First-principles data

- Si2N2O glass, reaction Si-N + CH3OH → Si-OCH3 + H-N of one molecule with one Si-N bond, one site picked for a low product, d(Si–N) = 1.74 Å, CN(attacked Si) = 1 O + 3 N, CN(leaving N) = 3 Si, ∠Si–N–Si = 115° and 121° to this bond: r2SCAN+rVV10 (remark: this method missed its lab check on reaction energies; a learned potential made the glass; the attacked bond doesn't fully break) ΔG_rxn (25 °C, each gas at 1 bar) -0.17 eV, ΔG_rxn (400 °C, each gas at 1 bar) 0.59 eV, ΔG_rxn (900 °C, each gas at 1 bar) 1.57 eV
- GeSe2 glass, reaction Ge-Se + HF → Ge-F + H-Se of one molecule with one Ge-Se bond, one bond selected for low E_product, r = 2.4 Å, θ(Ge–Se–Ge) = 79°, nearest neighbors of attacked Ge: 4 Se, of leaving Se: 2 Ge: r2SCAN+rVV10 (remark: this method missed its lab check on reaction energies; a learned potential made the glass) ΔG_rxn (25 °C, each gas at 1 bar) 0.08 eV, ΔG_rxn (400 °C, each gas at 1 bar) 0.59 eV, ΔG_rxn (900 °C, each gas at 1 bar) 1.23 eV
- CaMgSi2O6 glass, reaction Ca-O + HF → Ca-F + H-O of one molecule with one Ca-O bond, one 2.31 Å bond, chosen for its low-lying saddle point, between the attacked Ca (bonded to 6 O) and the leaving O (bonded to 1 Si and 2 Ca, at 108° and 132° to the bond): r2SCAN+rVV10 (remark: this method missed its lab check on reaction energies; a learned potential made the glass; other bonds change too; the search is unsure in glasses with a metal; the molecule falls apart with no barrier; the attacked bond doesn't fully break) ΔG_rxn (25 °C, each gas at 1 bar) -1.20 eV, ΔG_rxn (400 °C, each gas at 1 bar) -0.60 eV, ΔG_rxn (900 °C, each gas at 1 bar) 0.18 eV
- MgSiO3 glass, reaction Mg-O + NH3 → Mg-NH2 + H-O of one molecule with one Mg-O bond, at one typical 2.09 Å bond of the attacked MgO5 unit, leaving-group O attached to 1 Si and 3 Mg, its other bonds at 91°, 95° and 104° to this one: r2SCAN+rVV10 (remark: this method missed its lab check on reaction energies; a learned potential made the glass; other bonds change too; the search is unsure in glasses with a metal) ΔG_rxn (25 °C, each gas at 1 bar) 2.75 eV, ΔG_rxn (400 °C, each gas at 1 bar) 3.40 eV, ΔG_rxn (900 °C, each gas at 1 bar) 4.22 eV
- La2Si2O7 glass, reaction Si-O + HCl → Si-Cl + H-O of one molecule with one Si-O bond, at one 1.63 Å bond picked for a low product, with the attacked Si bonded to 4 O, and the leaving O to 1 Si and 3 La at angles of 86°, 89° and 155° to the bond: r2SCAN+rVV10 (remark: this method missed its lab check on reaction energies; a learned potential made the glass; other bonds change too; the search is unsure in glasses with a metal; the molecule falls apart with no barrier; includes a lasting rearrangement of the glass) ΔG_rxn (25 °C, each gas at 1 bar) 0.49 eV, ΔG_rxn (400 °C, each gas at 1 bar) 1.04 eV, ΔG_rxn (900 °C, each gas at 1 bar) 1.73 eV
- Si32C16O48H32 model of organosilicate glass (SiCOH) in which one bridge in four is CH2, reaction Si-C + CH3OH → Si-OCH3 + H-C of one molecule with one Si-C bond, attack on Si bonded to 3 O and 1 C, cleaving one 1.84 Å bond to C that carries 2 H and 2 Si, at 106°, 111° and 117° to that bond, site chosen for low product energy: r2SCAN+rVV10 (remark: this method missed its lab check on reaction energies; the glass is a bond-switching model) ΔG_rxn (25 °C, each gas at 1 bar) -0.78 eV, ΔG_rxn (400 °C, each gas at 1 bar) -0.19 eV, ΔG_rxn (900 °C, each gas at 1 bar) 0.54 eV
- borosilicate glass with four B to 15 Si (modelled as Si30B8O72), reaction Si-O + HCl → Si-Cl + H-O of one molecule with one Si-O bond, at one 1.62 Å bond picked as typical, with the attacked Si bonded to 4 O, and the leaving O to 2 Si at an angle of 130° to the bond: r2SCAN+rVV10 (remark: this method missed its lab check on reaction energies; the glass is a bond-switching model) ΔG_rxn (25 °C, each gas at 1 bar) 1.32 eV, ΔG_rxn (400 °C, each gas at 1 bar) 1.90 eV, ΔG_rxn (900 °C, each gas at 1 bar) 2.64 eV
- Y2Si2O7 glass, reaction Si-O + HF → Si-F + H-O of one molecule with one Si-O bond, one representative site, d(Si–O) = 1.64 Å, ∠Si–O–Si = 134°, attacked Si bound to 4 O, leaving O to 2 Si: r2SCAN+rVV10 (remark: this method missed its lab check on reaction energies; a learned potential made the glass; the search is unsure in glasses with a metal) ΔG_rxn (25 °C, each gas at 1 bar) 1.06 eV, ΔG_rxn (400 °C, each gas at 1 bar) 1.65 eV, ΔG_rxn (900 °C, each gas at 1 bar) 2.41 eV